1. La₃Pd₃Al (021) surface (space group Cmcm, #63): r2SCAN meta-GGA surface energy 0.97 J/m²